First-principles data

Calculations on Ni5 Sn2 Y1 (space group Immm) with r²SCAN yield a worst-axis resistivity scaling figure of merit ρ_0 × λ of 14.4 ×10⁻¹⁶ Ω m².
With r²SCAN, we obtain for B2 Ga1 Nb5 (space group I4/mcm) a reflectivity at 450 nm of 48 %, a reflectivity at 550 nm of 51 %, a reflectivity at 633 nm of 55 % and a reflectivity at 650 nm of 55 %.